DFT results

| Crystal | Symmetry | Method | Volume of the MLFF-optimized structure without DFT optimization [A^3/atom] | Energy of formation ΔE<sub>f</sub> from a machine-learned interatomic potential at the geometry optimized with that potential rather than DFT [eV atom⁻¹] | MLP-predicted formation energy with respect to competing phases for a structure relaxed by the MLP only, without DFT [meV per atom] |
|---|---|---|---|---|---|
| cubic Nb<sub>7</sub>Co<sub>9</sub>Sb<sub>8</sub> | F-43m | a learned potential, on a structure that the potential relaxed and DFT didn't | 17.15 | -0.271 | 103 |
| LiNi4Be8 | I4/mmm | a learned potential, on a structure that the potential relaxed and DFT didn't | 9.24 | -0.185 | 135 |
| rhombohedral La<sub>8</sub>Al<sub>15</sub> | R-3m | a learned potential, on a structure that the potential relaxed and DFT didn't | 23.05 | -0.476 | 53 |
| tetragonal HfCu | P4/nmm | a learned potential, on a structure that the potential relaxed and DFT didn't | 16.82 | -0.144 | -5 |
| Ti7Ni4SiB12 | Pmmm | a learned potential, on a structure that the potential relaxed and DFT didn't | 9.27 | -0.860 | 64 |
| cubic NaBaMnRuO<sub>6</sub> | F-43m | a learned potential, on a structure that the potential relaxed and DFT didn't | 11.41 | -1.792 | 133 |
| tetragonal BaMnCo<sub>8</sub>Si<sub>4</sub> | I4/mcm | a learned potential, on a structure that the potential relaxed and DFT didn't | 12.82 | -0.279 | 120 |
| orthorhombic TiMoN<sub>3</sub> | Pnma | a learned potential, on a structure that the potential relaxed and DFT didn't | 9.09 | -0.696 | 244 |
| tetragonal SrPdBi<sub>2</sub> | P4/nmm | a learned potential, on a structure that the potential relaxed and DFT didn't | 27.69 | -0.643 | 24 |
| LaCo2Tl | Pmma | a learned potential, on a structure that the potential relaxed and DFT didn't | 19.72 | -0.185 | 94 |
| tetragonal Co<sub>2</sub>Pd<sub>4</sub>S | P4/mmm | a learned potential, on a structure that the potential relaxed and DFT didn't | 14.17 | -0.041 | 151 |
| Ni2ScS4 | Imma | a learned potential, on a structure that the potential relaxed and DFT didn't | 17.42 | -0.920 | 159 |
| Ta3Mn2In3 | P4/mmm | a learned potential, on a structure that the potential relaxed and DFT didn't | 18.09 | 0.011 | 107 |
| orthorhombic MnBe<sub>6</sub>Al<sub>2</sub> | Imm2 | a learned potential, on a structure that the potential relaxed and DFT didn't | 9.51 | -0.129 | -23 |
| cubic LaPt<sub>3</sub>O<sub>4</sub> | Pm-3n | a learned potential, on a structure that the potential relaxed and DFT didn't | 12.89 | -1.330 | 230 |
| hexagonal Pt<sub>2</sub>VGa | P6<sub>3</sub>/mmc | a learned potential, on a structure that the potential relaxed and DFT didn't | 15.45 | -0.489 | 183 |